Relaxed structures from a DFT study of the C vacancy at the Si core of the 30° Shockley partial in SiC (F-43m)

They can include metastable forms and reference structures, such as a clean host or a free molecule. Learned potentials proposed many of the starting structures, and made any amorphous part.

The defect in the dipole's cell (C287Si288, charge +2), relaxed in r2SCAN:
575
Lattice="16.4965 -15.1155 0.7512 15.6266 15.1155 -0.6638 0 0 12.3218" pbc="T T T"
C 9.608 7.227 -0.269
Si 20.337 5.351 -0.174
C 20.323 7.224 -0.176
Si 11.406 7.85 -0.188
Si 22.092 7.864 -0.23
C 11.422 9.749 -0.168
C 16.854 2.198 -0.057
Si 13.27 2.825 -0.091
C 13.223 4.711 -0.142
C 18.573 4.715 -0.128
Si 15.001 5.339 -0.123
C 14.986 7.225 -0.133
Si 16.766 7.852 -0.13
C 16.771 9.737 -0.105
Si 13.222 10.37 -0.108
Si 18.549 10.363 -0.125
C 18.568 12.247 -0.072
Si 11.667 0.3 0.042
Si 22.181 0.352 0.048
C 13.265 12.263 -0.039
Si 15.069 12.898 -0.02
C 9.975 -0.363 0.116
Si 9.989 -2.252 0.229
Si 20.622 -2.202 0.208
C 22.523 -5.34 0.33
Si 8.253 -4.814 0.365
Si 24.324 -4.732 0.412
C 8.274 -2.995 0.36
C 24.34 -2.793 0.38
C 6.463 -5.392 0.452
Si 4.706 -2.234 0.547
Si 26.176 -2.178 0.664
C 4.733 -0.338 0.658
Si 3.046 0.318 0.743
C 31.675 -0.321 0.84
Si 29.924 0.32 0.892
C 3.235 2.209 0.914
C 26.303 -0.291 0.951
Si 5.057 2.817 0.976
Si 26.528 2.902 1.136
C 5.097 4.712 1.06
C 26.544 4.767 1.167
Si 6.903 5.31 1.194
Si 8.711 7.856 1.25
C 7.368 -0.502 1.26
C 8.785 2.144 1.319
C 24.752 2.348 1.25
C 10.525 4.7 1.331
Si 22.996 5.392 1.283
C 22.984 7.254 1.292
Si 10.565 2.807 1.386
Si 21.261 2.844 1.402
C 15.903 4.711 1.425
C 21.24 4.719 1.351
Si 12.313 5.333 1.382
Si 17.674 5.344 1.413
C 12.303 7.226 1.366
C 17.657 7.224 1.405
Si 14.092 7.851 1.405
Si 19.431 7.853 1.375
C 14.104 9.743 1.432
C 19.43 9.73 1.397
Si 15.893 10.37 1.446
C 23.119 -0.33 1.473
C 14.181 2.195 1.472
C 19.514 2.203 1.459
Si 15.947 2.828 1.472
C 15.931 12.26 1.508
Si 17.72 12.895 1.495
C 12.526 -0.325 1.62
C 17.841 -0.321 1.585
Si 9.001 0.267 1.572
Si 14.278 0.31 1.583
Si 19.578 0.327 1.571
Si 24.745 0.535 1.576
C 14.397 -12.902 1.69
Si 16.185 -12.272 1.671
C 16.229 -10.382 1.731
Si 18.017 -9.757 1.744
Si 16.218 -4.721 1.742
C 16.174 -2.835 1.691
Si 12.609 -2.21 1.707
Si 17.936 -2.207 1.691
Si 12.693 -9.733 1.779
C 12.691 -7.855 1.797
C 18.031 -7.865 1.767
Si 14.466 -7.231 1.766
Si 19.818 -7.245 1.806
C 14.447 -5.347 1.754
C 19.812 -5.349 1.787
Si 10.888 -4.733 1.816
Si 21.595 -4.726 1.843
C 10.856 -2.853 1.781
C 21.56 -2.827 1.776
Si 7.359 -2.303 1.841
Si 23.338 -2.186 1.822
C 23.416 -7.891 1.925
Si 9.137 -7.245 1.895
C 9.125 -5.38 1.908
C 25.225 -5.343 1.979
Si 5.576 -4.762 2.007
C 5.589 -2.892 2.037
Si 27.033 -4.734 2.117
Si 5.796 0.272 2.115
C 27.069 -2.838 2.193
Si 28.891 -2.217 2.264
C 2.185 -0.326 2.276
Si 0.44 0.316 2.325
C 29.028 -0.323 2.413
Si 27.305 0.327 2.504
C 5.988 2.152 2.506
C 27.376 2.225 2.643
Si 25.664 5.391 2.73
Si 7.816 2.74 2.783
Si 23.892 2.955 2.82
C 7.813 4.661 2.77
C 23.877 4.8 2.811
Si 9.606 5.314 2.845
C 9.609 7.224 2.815
Si 22.095 7.87 2.849
C 22.166 2.219 2.926
C 13.219 4.707 2.939
Si 20.34 5.351 2.905
C 14.986 7.224 2.948
C 20.325 7.227 2.901
Si 11.405 7.85 2.895
C 11.421 9.749 2.917
Si 22.216 0.336 3.042
C 11.483 2.184 2.969
C 16.855 2.198 3.023
Si 13.264 2.819 2.992
Si 18.61 2.838 2.997
C 18.574 4.716 2.95
Si 15 5.337 2.958
Si 16.768 7.854 2.95
C 16.776 9.741 2.975
Si 13.219 10.37 2.976
Si 18.558 10.368 2.955
C 13.259 12.263 3.048
C 18.599 12.259 3.007
C 15.191 -0.321 3.129
C 20.487 -0.312 3.115
Si 11.585 0.302 3.135
Si 16.936 0.314 3.113
Si 15.06 12.897 3.064
C 17.056 -12.904 3.2
Si 18.855 -12.277 3.213
C 13.512 -2.84 3.247
Si 15.269 -2.206 3.219
C 9.792 -0.343 3.217
Si 13.532 -12.262 3.251
C 13.566 -10.375 3.302
C 18.904 -10.385 3.285
Si 20.7 -9.768 3.341
Si 15.348 -9.748 3.281
C 15.354 -7.861 3.303
Si 11.804 -7.232 3.349
Si 17.135 -7.237 3.304
C 11.787 -5.357 3.341
C 17.121 -5.347 3.291
Si 13.552 -4.722 3.295
Si 18.898 -4.724 3.31
C 18.854 -2.833 3.254
Si 9.945 -2.219 3.315
Si 20.623 -2.2 3.275
C 10.032 -7.865 3.408
C 20.721 -7.868 3.359
Si 22.515 -7.249 3.437
C 22.523 -5.334 3.405
C 24.333 -2.757 3.421
C 6.456 -5.375 3.532
Si 8.219 -4.734 3.452
Si 24.319 -4.693 3.479
C 8.18 -2.818 3.452
Si 4.767 -2.242 3.623
Si 26.185 -2.189 3.733
C 4.944 -0.349 3.715
Si 3.144 0.303 3.807
C 31.652 -0.323 3.929
Si 24.774 0.529 3.946
C 26.413 -0.318 4.04
Si 29.91 0.32 3.985
C 3.258 2.197 3.988
Si 5.072 2.807 4.049
C 5.103 4.707 4.133
Si 26.54 2.907 4.218
C 26.55 4.771 4.248
C 24.78 2.338 4.336
Si 6.905 5.312 4.269
Si 8.708 7.866 4.326
C 8.751 2.126 4.418
C 10.517 4.692 4.415
C 21.235 4.73 4.436
Si 22.993 5.396 4.368
C 12.302 7.222 4.447
C 22.984 7.257 4.373
C 19.511 2.206 4.539
Si 10.551 2.794 4.474
Si 21.261 2.855 4.47
C 15.904 4.711 4.505
Si 12.31 5.328 4.464
Si 17.675 5.343 4.492
C 17.657 7.223 4.485
Si 14.092 7.849 4.485
Si 19.431 7.852 4.455
C 14.105 9.741 4.512
C 19.428 9.728 4.48
Si 15.894 10.369 4.526
C 23.193 -0.28 4.573
Si 14.284 0.31 4.648
Si 19.576 0.324 4.636
C 14.184 2.195 4.551
Si 15.949 2.828 4.551
C 15.933 12.26 4.584
Si 17.723 12.896 4.568
C 12.536 -0.328 4.67
C 17.836 -0.319 4.668
C 14.392 -12.901 4.773
Si 16.181 -12.27 4.752
C 16.228 -10.38 4.812
Si 18.016 -9.753 4.825
C 18.032 -7.861 4.848
Si 14.467 -7.229 4.848
C 14.447 -5.346 4.837
Si 16.218 -4.721 4.823
C 10.858 -2.857 4.837
C 16.172 -2.834 4.774
C 21.574 -2.811 4.85
Si 12.611 -2.212 4.776
Si 17.935 -2.205 4.77
Si 8.929 0.261 4.824
Si 12.696 -9.731 4.86
C 12.693 -7.853 4.88
Si 19.819 -7.24 4.885
C 19.815 -5.343 4.866
Si 10.89 -4.736 4.883
Si 21.601 -4.712 4.916
Si 23.36 -2.149 4.878
C 23.416 -7.888 5.002
Si 9.137 -7.245 4.956
C 9.127 -5.382 4.954
C 25.219 -5.332 5.053
Si 5.573 -4.767 5.099
C 5.577 -2.901 5.149
Si 7.337 -2.296 5.102
Si 27.026 -4.732 5.2
C 27.059 -2.835 5.282
C 2.198 -0.324 5.322
Si 28.88 -2.211 5.351
Si 0.448 0.316 5.383
Si 5.719 0.29 5.368
C 29.001 -0.315 5.516
Si 27.257 0.343 5.592
C 5.955 2.177 5.605
C 7.34 -0.489 5.683
C 27.375 2.231 5.729
Si 25.66 5.394 5.808
Si 7.797 2.756 5.873
Si 23.893 2.913 5.882
C 7.807 4.672 5.851
C 23.883 4.777 5.887
Si 9.604 5.319 5.926
C 9.606 7.232 5.894
Si 22.093 7.866 5.929
C 11.5 2.185 6.047
C 22.158 2.228 5.998
C 13.223 4.711 6.02
C 18.574 4.716 6.032
Si 15.002 5.339 6.038
Si 20.337 5.358 5.982
C 14.987 7.224 6.028
C 20.322 7.229 5.983
Si 11.405 7.852 5.975
Si 16.767 7.852 6.031
C 11.421 9.75 5.997
Si 18.549 10.363 6.036
Si 22.232 0.348 6.052
C 16.856 2.198 6.106
Si 13.271 2.825 6.07
Si 18.611 2.838 6.073
C 16.771 9.737 6.056
Si 13.221 10.37 6.055
C 18.568 12.247 6.089
C 13.263 12.263 6.126
Si 15.067 12.898 6.143
C 15.183 -0.318 6.217
C 20.496 -0.305 6.174
Si 11.668 0.3 6.204
Si 16.94 0.315 6.195
C 17.06 -12.904 6.276
Si 13.531 -12.262 6.334
Si 18.86 -12.277 6.288
C 13.505 -2.834 6.329
C 18.859 -2.831 6.331
Si 15.268 -2.204 6.301
Si 20.625 -2.192 6.339
C 9.976 -0.363 6.277
C 13.567 -10.375 6.384
C 18.906 -10.385 6.36
Si 20.703 -9.771 6.417
Si 15.349 -9.748 6.362
C 15.356 -7.86 6.383
C 20.722 -7.869 6.438
Si 11.801 -7.227 6.43
Si 17.136 -7.235 6.384
C 11.779 -5.349 6.423
C 17.124 -5.346 6.371
Si 13.549 -4.719 6.376
Si 18.901 -4.721 6.387
Si 9.989 -2.251 6.391
C 10.025 -7.852 6.489
Si 22.514 -7.248 6.514
C 22.52 -5.334 6.485
Si 8.254 -4.813 6.526
C 8.275 -2.994 6.521
C 24.322 -2.761 6.502
C 6.464 -5.39 6.612
Si 24.312 -4.688 6.552
Si 4.706 -2.234 6.708
Si 26.151 -2.182 6.81
C 4.734 -0.338 6.819
Si 3.047 0.318 6.905
C 31.675 -0.321 7.006
C 26.293 -0.286 7.104
Si 29.924 0.32 7.056
C 3.235 2.21 7.075
Si 5.058 2.818 7.137
C 5.097 4.714 7.221
Si 26.532 2.903 7.292
C 26.545 4.768 7.327
C 7.368 -0.502 7.42
C 24.753 2.342 7.418
Si 6.903 5.314 7.354
Si 22.997 5.401 7.439
Si 8.707 7.867 7.408
C 8.785 2.145 7.479
Si 10.565 2.808 7.546
Si 21.26 2.875 7.525
C 10.525 4.702 7.491
C 21.237 4.741 7.514
Si 12.313 5.333 7.543
C 12.304 7.226 7.527
C 22.986 7.26 7.452
Si 19.432 7.854 7.536
C 23.084 -0.312 7.581
C 14.182 2.196 7.634
C 19.522 2.212 7.621
Si 15.949 2.829 7.633
C 15.904 4.712 7.586
Si 17.675 5.344 7.573
C 17.658 7.224 7.566
Si 14.093 7.851 7.566
C 14.105 9.742 7.593
C 19.431 9.731 7.558
Si 15.893 10.37 7.607
Si 9.001 0.268 7.733
Si 14.281 0.311 7.746
Si 19.614 0.336 7.703
Si 24.723 0.523 7.67
C 15.932 12.26 7.669
Si 17.721 12.895 7.657
Si 16.186 -12.271 7.833
C 12.528 -0.324 7.782
C 17.868 -0.315 7.758
C 14.397 -12.902 7.853
C 16.23 -10.381 7.892
Si 18.018 -9.756 7.905
Si 12.695 -9.732 7.938
C 18.033 -7.863 7.928
Si 14.468 -7.229 7.927
C 14.451 -5.344 7.916
C 19.813 -5.345 7.946
Si 16.223 -4.717 7.902
C 10.858 -2.851 7.943
C 16.183 -2.83 7.854
C 21.559 -2.822 7.928
Si 12.611 -2.208 7.869
Si 17.95 -2.202 7.85
Si 23.32 -2.159 7.935
C 12.693 -7.854 7.958
Si 19.819 -7.242 7.964
Si 10.89 -4.731 7.977
Si 21.595 -4.718 7.991
Si 7.359 -2.303 8.002
C 23.415 -7.884 8.084
Si 9.139 -7.241 8.055
C 9.127 -5.377 8.069
C 25.216 -5.319 8.134
Si 5.577 -4.761 8.168
C 5.59 -2.892 8.197
Si 27.029 -4.727 8.276
Si 5.797 0.273 8.275
C 27.056 -2.829 8.352
Si 28.883 -2.217 8.424
C 2.186 -0.326 8.438
Si 0.44 0.316 8.487
C 29.009 -0.321 8.579
Si 27.284 0.339 8.657
C 5.988 2.153 8.667
C 27.373 2.228 8.805
Si 7.816 2.741 8.943
C 7.813 4.663 8.93
Si 25.668 5.397 8.889
Si 23.894 2.981 8.972
C 23.882 4.814 8.97
Si 9.606 5.315 9.004
C 9.608 7.228 8.972
Si 22.095 7.873 9.01
Si 22.258 0.435 9.062
C 11.483 2.184 9.129
C 22.166 2.273 9.075
C 13.22 4.707 9.1
C 18.576 4.718 9.112
Si 15.001 5.337 9.119
Si 20.34 5.357 9.067
C 14.987 7.224 9.108
C 20.325 7.232 9.065
Si 11.405 7.852 9.054
Si 16.768 7.854 9.111
C 16.777 9.741 9.136
C 11.419 9.753 9.075
Si 13.219 10.371 9.135
Si 18.559 10.368 9.116
C 16.859 2.2 9.184
Si 13.264 2.82 9.152
Si 18.613 2.84 9.155
C 13.256 12.264 9.206
C 18.6 12.259 9.167
Si 15.059 12.898 9.223
C 15.199 -0.318 9.291
C 20.568 -0.294 9.312
Si 11.585 0.302 9.295
Si 16.947 0.317 9.273
C 17.057 -12.904 9.362
Si 13.533 -12.26 9.412
Si 18.856 -12.276 9.374
C 18.904 -10.383 9.446
Si 15.349 -9.746 9.442
C 13.516 -2.838 9.408
C 18.877 -2.819 9.42
Si 15.275 -2.204 9.38
Si 20.65 -2.188 9.426
C 9.792 -0.343 9.378
C 13.566 -10.374 9.464
Si 20.701 -9.767 9.502
C 15.357 -7.858 9.464
C 20.721 -7.864 9.52
Si 11.806 -7.23 9.51
Si 17.138 -7.232 9.464
C 11.789 -5.355 9.502
C 17.128 -5.34 9.452
Si 13.555 -4.72 9.456
Si 18.907 -4.715 9.468
Si 9.945 -2.218 9.475
C 10.035 -7.861 9.569
Si 22.515 -7.251 9.597
C 22.52 -5.326 9.566
Si 8.219 -4.732 9.613
Si 24.312 -4.7 9.641
C 8.181 -2.817 9.613
C 24.316 -2.696 9.596
C 6.457 -5.372 9.693
Si 4.768 -2.242 9.784
Si 26.183 -2.18 9.893
C 4.945 -0.349 9.875
Si 3.145 0.302 9.967
C 31.647 -0.322 10.089
Si 29.903 0.322 10.146
Si 24.694 0.535 10.084
C 3.259 2.198 10.149
C 26.351 -0.302 10.203
Si 5.072 2.806 10.21
C 5.103 4.707 10.294
Si 26.538 2.897 10.382
C 26.544 4.764 10.409
Si 6.906 5.31 10.43
C 24.758 2.33 10.496
Si 22.994 5.4 10.531
C 22.984 7.259 10.533
Si 8.71 7.859 10.485
C 8.751 2.126 10.578
Si 10.551 2.794 10.633
Si 21.255 2.859 10.628
C 10.517 4.692 10.573
C 21.237 4.729 10.6
Si 12.31 5.328 10.623
C 12.302 7.223 10.606
C 17.658 7.223 10.646
Si 14.092 7.85 10.645
Si 19.431 7.852 10.618
C 19.428 9.728 10.642
C 14.184 2.196 10.711
C 19.514 2.209 10.701
Si 15.949 2.829 10.711
C 15.904 4.712 10.666
Si 17.674 5.343 10.654
C 14.105 9.741 10.671
Si 15.894 10.369 10.685
C 15.933 12.26 10.743
Si 17.723 12.896 10.728
C 12.535 -0.327 10.829
C 17.852 -0.315 10.828
Si 14.283 0.31 10.806
Si 19.592 0.335 10.799
C 14.39 -12.9 10.934
Si 16.181 -12.269 10.913
C 16.18 -2.831 10.935
Si 12.611 -2.212 10.935
Si 17.944 -2.201 10.932
C 16.228 -10.378 10.973
Si 18.017 -9.752 10.985
Si 12.695 -9.734 11.021
C 12.691 -7.855 11.04
C 18.034 -7.857 11.009
Si 14.467 -7.23 11.009
Si 19.823 -7.24 11.047
C 14.449 -5.345 10.998
C 19.821 -5.333 11.03
Si 10.89 -4.735 11.044
Si 16.222 -4.718 10.984
C 10.858 -2.857 10.997
C 21.59 -2.783 11.027
Si 8.928 0.26 10.985
Si 9.138 -7.245 11.117
C 9.127 -5.382 11.115
Si 21.611 -4.73 11.085
Si 23.398 -2.32 11.137
C 23.416 -7.888 11.163
C 25.219 -5.331 11.213
Si 5.573 -4.767 11.261
C 5.577 -2.901 11.31
Si 7.337 -2.296 11.263
Si 27.03 -4.729 11.359
C 27.056 -2.828 11.44
Si 28.882 -2.209 11.509
C 2.198 -0.324 11.481
Si 0.448 0.316 11.542
Si 5.719 0.289 11.529
C 28.986 -0.313 11.669
C 7.34 -0.49 11.844
Si 27.237 0.347 11.762
C 5.955 2.177 11.766
C 27.37 2.232 11.892
Si 7.796 2.755 12.034
C 7.807 4.67 12.012
C 23.878 4.776 12.047
Si 25.658 5.392 11.971
C 22.173 2.197 12.143
Si 23.901 2.916 12.054
Si 9.605 5.316 12.086
C 11.5 2.185 12.207
Si 18.609 2.838 12.238
C 20.488 -0.317 12.347
C 17.06 -12.904 12.435
Si 18.859 -12.278 12.448
C 15.179 -0.319 12.372
Si 16.934 0.315 12.351
Si 13.529 -12.262 12.496
C 13.565 -10.376 12.545
C 18.905 -10.385 12.52
Si 15.348 -9.748 12.523
C 15.356 -7.861 12.544
Si 17.136 -7.236 12.546
C 17.124 -5.346 12.532
Si 13.548 -4.719 12.537
C 13.504 -2.835 12.489
C 18.86 -2.832 12.496
Si 15.265 -2.204 12.46
Si 20.702 -9.774 12.579
C 10.023 -7.854 12.649
C 20.721 -7.871 12.599
Si 11.799 -7.229 12.591
C 11.778 -5.351 12.583
Si 18.9 -4.723 12.555
Si 22.515 -7.259 12.679
